First-principles data

Calculations on the (H_i + Ta_Hf) complex in o-hafnia (space group #29) (charge -1, spin 1/2, about C1 symmetry, nucleus: Ta with 1 H at 1.82 Å and 7 O at 2.02 to 2.73 Å, part of the defect and with the most spin) with r²SCAN on HSE06 geometries (remark: transition-metal guests' couplings missed their lab check; the electron may be partly the host's own; the orbital term is left out, and may be large; the isotropic part lacks core polarization; in a test radical the isotropic part was over 25% off the all-electron value) yield an axial component b of the ¹⁸¹Ta hyperfine tensor (A∥ = A_iso + 2b) of 42.4 MHz.
Calculations on the reaction O-SiH2(OH)* + H2O → O-SiH(OH)2* + H2 (co-reactant's ligand exchange; following O-H* + SiH2(NEt2)2 → O-SiH2(NEt2)* + HNEt2 and then O-SiH2(NEt2)* + H2O → O-SiH2(OH)* + HNEt2; the grafted Si is bonded to one O of the surface) on α-cristobalite SiO2(101) at a hydroxyl coverage of 4.9 nm⁻² (one OH per silanol Si) (1.63 nm² cell) with r²SCAN+rVV10 (remark: not checked against measurements) yield a reactant E_ad (negative for exothermic adsorption) of -0.77 eV, a ΔE_rxn (separated reactants → separated products) of -1.29 eV, an energy change on going from infinitely separated reactants to surface-bound products, before any desorb of -1.35 eV and an E_des of the gas-phase product of 0.06 eV.